DFT results

Task: estimate the r2SCAN result for K3Cd2Cl7 [I4/mmm].
Answer: density ρ 2.816 g/cm3, avg. NN distance r_NN 2.749 angstrom, a-axis lattice constant 5.200 angstrom, lattice constant c 25.74 angstrom and average first-shell bond length around the K site 3.543 angstrom

Q: What does HSE06 give for Mg2Hg3S4Se [R3m]?
A: The density ρ is 5.629 g/cm3, the avg. NN distance r_NN is 2.520 angstrom, the a-axis lattice constant is 4.158 angstrom, the lattice constant c is 50.68 angstrom and the ⟨d⟩ from the Hg site to its 4 NNs is 2.575 angstrom.